Simulation summary

N-substituted o-HfO2 (Pca2₁, polar) with N on 3.12% of anion sites and compensating vacancies on 1.56% of O sites, (001) film at -2% biaxial strain, Hf32O61N2 cell, uniform polarization reversal with the polar and spacer layers swapping roles
functional: r²SCAN+rVV10
volume per cation at the transition state: 32.30 Å³
calculated energy gap (at the transition state): 3.9 eV

amorphous multicomponent oxide with In, Ga and Zn cations in a mole ratio of 1:2:1, O atom (bonded to 2 Ga and 1 Zn; to 1 In, 2 Ga and 1 Zn without the defect; 2.82 Å from the defect) at an O vacancy holding one H (charge +1; as H on metal; the missing O was bonded to 1 In and 2 Ga; nearest metals Ga at 1.8 Å, Ga at 2.2 Å, In at 3.3 Å, In at 3.4 Å and Ga at 3.5 Å)
functional: LAK on r²SCAN geometries
remark: such values missed their lab check; a learned potential made the glass
¹⁷O quadrupole coupling constant (C_Q): 3.33 MHz

amorphous Ga-Zn oxide (Ga:Zn = 2:1), random O atom, defect-free
functional: r²SCAN with a full core hole
remark: such values missed their lab check; a learned potential made the glass
1-sigma spread of the intensity-weighted mean energy of the O K-edge absorption over 64 sites: 0.20 eV
normalized first moment of the O K-edge XAS (528 to 548 eV, 1 eV broadening, aligned to the measured ZnO peak), averaged across the 30 sites with bonds to 2 Ga and 1 Zn: 538.74 eV
normalized first moment of the O K-edge XAS (528 to 548 eV, 1 eV broadening, aligned to the measured ZnO peak), averaged across the 4 sites with bonds to 2 Ga and 2 Zn: 538.76 eV
O K-edge XAS centroid (528–548 eV, 1 eV broadening, calibrated to the measured ZnO peak, averaged over the 18 O sites bonded to 3 Ga): 538.85 eV
normalized first moment of the O K-edge XAS (528 to 548 eV, 1 eV broadening, aligned to the measured ZnO peak), averaged across the 7 sites with bonds to 1 Ga and 2 Zn: 538.68 eV
normalized first moment of the O K-edge XAS (528 to 548 eV, 1 eV broadening, aligned to the measured ZnO peak), averaged across the 4 sites with bonds to 1 Ga and 3 Zn: 538.64 eV

beta-Si3N4 (P63/m), Gd on Si's site, with the pure elements as reservoirs
functional: hybrid DFT (HSE06)
remark: the guest's 4f shell is frozen; not checked against measurements
formation energy E_f of the defect with charge -3 for a Fermi level at the top of the valence band: 16.45 eV

Mg/W co-doped rocksalt AlN with 12.5% Mg and 4.17% W on the cation sites, stress-free, one quasi-random Al40Mg6W2N48 cell
functional: HSE06 on r²SCAN+rVV10 geometries
remark: the same calculation in r2SCAN+rVV10 missed its lab check
energy relative to the wurtzite-type (B4) structure: 176.3 meV per formula unit

a-InGaZnO4 at a low density of 5.53 g/cm³, Zn atom (bonded to 4 O; 1.51 Å from the defect) at an O vacancy (charge +2; the missing O was bonded to 1 In, 1 Ga and 2 Zn; nearest metals Zn at 1.5 Å, Ga at 2.3 Å, In at 2.4 Å, Ga at 3.2 Å and Zn at 3.3 Å)
functional: DFT (r2SCAN)
remark: not checked against measurements; a learned potential made the glass; without the cell's charged background, about 0.2 eV higher per unit of positive charge; with the core hole its sign may differ
initial-state zinc 1s core-electron binding energy minus its mean value in the film without defects: 0.60 eV
Zn 1s BE shift (initial state only, same atom, defective minus pristine): 0.39 eV

gas-phase dissociative electron attachment e⁻ + CrO2H(NMe2) → Cr(O)H(NMe2) + O⁻
functional: B2GP-PLYP-D3(BJ)//ωB97X-D3(BJ)
remark: not checked against measurements; the double hybrid and the other functionals disagree; spin-contaminated
thermochemical reaction threshold ΔE(0 K): 5.43 eV

alpha-quartz SiO2, C-on-Si substitution adjacent to interstitial Na, in its lowest form at each charge
functional: DFT (r2SCAN)
remark: the pair may not be bound; the supercell may bias an open shell's anisotropy; not checked against measurements
biaxial strain coefficient of the formation energy ((001) plane, tensile strain positive) in charge state +2, Fermi energy at the valence-band maximum: -4 meV/%
rate of change of the formation energy with uniaxial-stress tensile strain along [100], q = +2, Fermi energy at the valence band edge, lowest value over orientations: -41 meV/%
strain coefficient of the formation energy (tension positive) for uniaxial loading along [100] with free lateral relaxation, most positive over orientations, charge +2, Fermi level at EV: 69 meV/%